Task: estimate the HSE06-D3(BJ)//r2SCAN+rVV10 result for the etch step F2(g) → F (on a further Si) + F (on the site's neighbour Si and the site's own Si), with the surface's Si-Si (the named bond) parted (the first reaction of F2 near the Si-Si back bond of (*Si)2(*SiF)SiF; biaxially strained by -2%) on Si(100)-(2×1), with one F on each dimer atom (1.14 nm² cell) (remark: not checked against measurements).
Answer: reaction energy ΔE<sub>r</sub> (product relative to isolated reactants) -5.42 eV

Q: What does HSE06 ΔSCF on r2SCAN+rVV10 geometries give for a C atom (in C2H5; bonded to 3 H and C) of reacted AlEt3 (split into C4H10Al (on Al and N) and C2H5 (on Al)) on clean (10-10) surface of AlN (areal coverage of 1.08 per square nanometer) (remark: not checked against measurements; other products may be lower)?
A: The C 1s binding energy shift relative to C bonded to 3 H and C in gas-phase AlEt3 is -0.72 eV.

Q: What does RPBE//r2SCAN+rVV10 give for the reaction Sn-O-H* + InMe3 → Sn-O-InMe2* + CH4 (next cycle's ligand exchange; following O-H* + SnCl4 → O-SnCl3* + HCl and then O-SnCl3* + H2O → O-SnCl2(OH)* + HCl and then O-SnCl2(OH)* + H2O → O-SnCl(OH)2* + HCl and then O-SnCl(OH)2* + H2O → O-Sn(OH)3* + HCl; the grafted Sn is bonded to one O and one OH of the surface) on (101) surface of α-cristobalite SiO<sub>2</sub> with 4.9 Q³ silanols per nm² (lateral cell size 1.63 nm²) (remark: not checked against measurements; the starting surface has a lower form)?
A: The initial-state adsorption energy ΔE<sub>ads</sub> (negative if energetically favourable) is 0.16 eV.

Task: estimate the ωB97M-V/SMD//B3LYP-D4 result for the second intermediate in the aqueous cleavage of the Ge-Ge bond of Ge(GeH3)2(OH)-GeH3 (a cluster model of germanium) by NH2O⁻ (3 further explicit waters, etchant at 1 mol/L, associative path; at this point: with the bond broken and a new group on the center).
Answer: IAO-derived charge of the germanium center 0.88 e and partial charge on the leaving germanium from intrinsic atomic orbital analysis -0.38 e

Task: estimate the HSE06 on r2SCAN geometries result for an O atom (neighbours Zn at 1.90 Å (which has 4 O), Zn at 1.91 Å (4 O), In at 2.09 Å (4 O); 2.4 Å from the defect) at an O vacancy with one H 4.1 Å away (charge 0; as H on metal; the missing O was bonded to 1 In, 1 Ga and 1 Zn; the metals nearest to the vacant site are In at 2.2 Å, Zn at 2.3 Å, In at 2.5 Å, Zn at 2.5 Å and Zn at 3.2 Å) in a-InGaZnO<sub>4</sub> model prepared by cooling at 3 K/ps (remark: a learned potential made the glass; the structure isn't a minimum in HSE06; it may ionize in a larger cell; this form is never the stable one in HSE06).
Answer: s-like net spin within the atom's PAW radius 0.006 electrons and l = 1 projected spin population in the atom's PAW augmentation sphere 0.034 electrons

Task: estimate the RPBE//r2SCAN+rVV10 result for the removal of one surface atom as CCl4(g) on 4H-SiC(11-20), clean before adsorbing 18.6 Cl nm⁻² (A = 1.07 nm² per surface cell) (remark: not checked against measurements; a rebuilt layer, which a real surface needn't reach; an upper bound).
Answer: lowest removal energy found among the sites, with any ligands supplied by the surface 2.54 eV

Q: What does r2SCAN with HSE06 band edges give for interstitial Pt in MgAl2O4 spinel [Fd-3m] (in the growth that favours it most, with chemical potentials relative to the elements of 0 eV for Pt) (remark: a lower state may be missing; the guest may have taken a host atom's site; not checked against measurements)?
A: The formation energy in the -2 charge state with the Fermi level at the valence band maximum is 19.69 eV.

Q: What does DD-PBE0 on HSE06 geometries give for Si on Hf's site next to a vacancy of O in HfO2 [Pca21] (charge -3, spin 1/2, on the O site with 3 Hf at a mean 2.10 Å, about C1 symmetry, nucleus: Hf with 7 O at 2.06 to 2.26 Å, 5.48 Å from the atom with the most spin) (remark: hardly checked against measurements for such a metal; the electron may be partly the host's own; the orbital term is left out, and may be large; the isotropic part lacks core polarization)?
A: The Hf-177 isotropic HFCC is 20.6 MHz and the ¹⁷⁷Hf dipolar HFC A<sub>dip</sub> (A∥ = A<sub>iso</sub> + 2A_dip) is 0.69 MHz.